First-principles data

BN (boron nitride) (F-43m), B_{i}, charge +1, D2d symmetry, local vibrational mode: the highest of 2, mainly a stretch of B-B / r2SCAN meta-GGA / change in harmonic wavenumber when the defect's boron-11 atom is replaced by boron-10 41.7 cm⁻¹ / isotope shift of the harmonic wavenumber (¹⁰B in place of ¹¹B at a B 1.42 Å from the defect's B) 41.6 cm-1
rutile SnO2 (P42/mnm), Sb on Sn's site next to Zn on Sn's site, in its lowest form at each charge / DD-r²SCAN (remark: not checked against measurements) / trap level E_t − E_v (0/-) 1.61 eV / dε(0/-1)/dP, referenced to the VBM -3 meV/GPa / pressure coefficient of the depth of the (0/-1) charge transition level below the conduction band edge 57 meV/GPa
rutile titanium(IV) oxide, Ru_{Ti}, charge +1, spin 3/2, about D2h symmetry, nucleus: Ru with 6 O at 1.92 to 1.96 Å, part of the defect and with the most spin / PBEsol on HSE06 geometries (remark: not checked against measurements) / ¹⁰¹Ru NQCC (eQV_zz/h) -19.6 MHz
alpha-Al2O3 (R-3c), Ca on Al's site next to interstitial H, charge +2, spin 1, about C1 symmetry, nucleus: Al with 6 O at 1.80 to 2.12 Å, 5.85 Å from the atom with the most spin / DD-PBE0 on HSE06 geometries / net unpaired spin inside the atomic Voronoi polyhedron -0.008 electrons
quartz (silicon(IV) oxide) (P3_221), nearest-neighbor Hf_{Si}–C_{Si} pair, charge +1, spin 1/2, about C1 symmetry, nucleus: O with 1 C at 1.30 Å and 1 Si at 1.69 Å, 2.74 Å from the atom with the most spin / r²SCAN on HSE06 geometries (remark: in a test radical the isotropic part was over 25% off the all-electron value) / ¹⁷O isotropic hyperfine coupling constant -10.9 MHz / axial component of the ¹⁷O hyperfine tensor, (A∥ − A_iso)/2 -2.58 MHz
β-Si3N4 (0001) with surface densities of 6.0 nm⁻² for NH2 and 6.0 nm⁻² for NH, N atom (in C9H17HfN2; bonded to 2 C and Hf; accepting an H bond from N; one of 2 alike) of the adsorbed product of the step N-H* + HfCp(NMe2)3 → N-Hf(C5H5)(NMe2)2* + HNMe2, surface coverage 0.67 nm⁻² / PBEsol ΔSCF on r²SCAN+rVV10 geometries (remark: not checked against measurements; the product may have lower forms) / core-level shift of N 1s, referenced to N bonded to 2 C and Hf in isolated HfCp(NMe2)3, mean of 3 such atoms -0.92 eV
amorphous In-Zn oxide (In:Zn = 5:1), In atom (with a share of the trapped electrons; neighbours O at 2.16, 2.26, 2.26 and 2.37 Å; H at 2.21 Å; nearest metal In at 2.77 Å; 1.86 Å from the defect) at an O vacancy holding one H (charge -1; as H on metal; the missing O was bonded to 4 In; nearest metals In at 1.9 Å, In at 2.0 Å, In at 2.3 Å, In at 2.9 Å and Zn at 3.7 Å) / LAK ΔSCF on r²SCAN geometries (remark: not checked against measurements; a learned potential made the glass; it may ionize in a larger cell; metals trap two of the electrons, and in HSE06 such forms are almost never as stable as charge +1; without the cell's charged background, about 0.2 eV higher per unit of positive charge) / ΔE_B(In 3d) with respect to the pristine-film In average -0.24 eV
a Ga vacancy with added H near the interface of Al2O3 on GaN(0001), 3.4 Å into the GaN from interface 1, the Ga face, (0001), of GaN against Al2O3 / r2SCAN meta-GGA (remark: one site in one model; the defect moves or rebonds away from this site; includes a wider rearrangement of the stack; not checked against measurements) / H binding energy (positive if bound) relative to interstitial H 5.1 Å into GaN, Fermi level at the GaN VBM 1.68 eV / E_bind(H) w.r.t. H_i 5.1 Å into GaN, positive if bound, E_F = E_midgap of GaN 3.30 eV
ruthenium grain-boundary diffusion along the CSL Σ5 (310)[001] symmetric tilt boundary in face-centred cubic iridium / RPBE (remark: the same calculation in r2SCAN missed its lab check) / Q ∥ [001] (incl. any defect formation) 2.18 eV / Q ∥ [1-30] (incl. any defect formation) 2.14 eV
rhombohedral perovskite lanthanum aluminium oxide, nearest-neighbor V_{Al}–N_{O} pair, ground-state configuration in each charge state / HSE06 hybrid DFT (remark: rough, as the host's stress is far from linear; the pair may not be bound; not checked against measurements) / relaxation volume ΔV_rel of the -3 charge state, Fermi energy at the valence band edge 11.7 Å^3 / relaxation volume at charge -3, Fermi level at the bottom of the conduction band 16.1 Å^3
cubic indium monophosphide (F-43m), Bi_{In}, M_tot = 1 μ_B at q = +1, M_tot = 0 μ_B at q = 0 / DD-r²SCAN (remark: such values missed their lab check) / vertical optical emission energy, conduction band to defect, charge +1 before capture 0.56 eV / vertical optical ionization energy, electron to the conduction band, initial charge state 0 0.86 eV / vertical emission energy for radiative hole capture at charge state 0 0.62 eV / E_opt (vertical), hole photoionization to the valence band from charge +1 0.92 eV
O-vacancy defect in an a-In-Ga-O film composition of In:Ga = 3:1 (atomic), independent structural model 5 with 180 atoms / HSE06 (relaxed in HSE06) + transition-state theory with r²SCAN prefactors (remark: a learned potential made the glass; not checked against measurements; corrected for the glass's own relaxation) / log10 of the diffusion pre-exponential factor D_0 in cm²/s, charge state +2, 100 to 400 °C -1.3
Al–N bond cleavage in Al(OH)F(H2O)-NHAl(OH)2(H2O) (a cluster model of AlN) by OH⁻ in aqueous solution, 1 M etchant, +3 explicit H2O, hydrolytic cleavage / ωB97M-V/SMD//B3LYP-D4 (remark: this method missed its lab check; includes the metal's uptake of water; the metal may hold too few waters; forms with a further bridge, which can be much lower, were left out) / G(reactant complex) − G(separated reactants) at 25 °C -59.4 kJ/mol / Gibbs free energy of activation for Al–N bond cleavage at 25 °C relative to the separated reactants -13.0 kJ/mol / ΔG_PC relative to isolated reactants (T = 25 °C) -99.7 kJ/mol
clean m-WO3(001) surface with an adsorbed Co_4 cluster, best structure from the search, no reaction with the substrate / HSE06+D3(BJ)//r²SCAN+rVV10 (remark: the same calculation in r2SCAN+rVV10 missed its lab check; an atom lies within the surface; the heaped form may be barely stable, or a saddle) / average energy per atom needed to remove all atoms of the cluster from the surface to vacuum as free atoms 2.59 eV / energy cost of dividing into two surface-bound clusters with 2 and 2 atoms -0.56 eV
LaSi2 (lanthanum disilicide) (I4_1/amd), nearest-neighbor V_{La}–O_{i} pair / LAK + defect scattering theory (remark: not checked against measurements; probably only metastable against splitting into two defects) / Tr(Δρ_0)/(3c) (c → 0) 25.2 μΩ cm per at.%
non-crystalline In-Zn oxide of metal composition In:Zn = 1:2, O atom (of a hydroxyl; neighbours Zn at 2.00 Å (which has 5 O), In at 2.15 Å (5 O); H at 0.987 Å; 0.99 Å from the defect) at an O vacancy holding two H (charge +2; as one H on metal and a hydroxyl; the missing O was bonded to 2 In and 1 Zn; nearest metals Zn at 1.9 Å, In at 2.0 Å, In at 2.0 Å, In at 3.2 Å and Zn at 3.9 Å) / HSE06 on r²SCAN geometries (remark: such values missed their lab check; a learned potential made the glass) / ¹⁷O quadrupolar coupling constant C_Q -4.86 MHz / asymmetry parameter η of the electric field gradient tensor 0.72